Simulation summary

1. MgZnGe2O6 (R3): revPBE electron effective mass m* 0.27 m₀
2. gold monobromide, free-standing 2D crystal: revPBE+D3(BJ) EA 3.34 eV
3. AlB5As6 (Amm2): GFN1-xTB (tight binding) atomic volume 17.4 Å³/atom
4. romarchite (stannous oxide): r2SCAN+rVV10 (remark: doubtful: the gap is so narrow that the bands may be crossed or inverted) computed smallest direct gap 2.107 eV; vs expt.: smallest direct gap 2.5 eV
5. AsP2 (C2/m): PBE+D3(BJ) formation enthalpy 0.07 eV/atom
6. ordered W0.25Mo0.75O3 (Pm), +1% (001) biaxial strain: r2SCAN+rVV10 computed smallest direct gap 2.758 eV
7. ordered Ge0.2Si0.8C (Imm2): PBE calculated density 3.734 g cm⁻³, average distance from each atom to its closest neighbor 1.904 angstrom, unit-cell edge length a 3.135 angstrom, lattice parameter b 15.68 angstrom, length of lattice vector c 4.433 angstrom, mean bond length between the Ge site and its 4 nearest neighbours 1.985 angstrom
8. GaAlO3 (R3c), +1.5% (10-10) biaxial strain: PET-OMAD-S (machine-learned potential) atomic volume 9.3 Å³/atom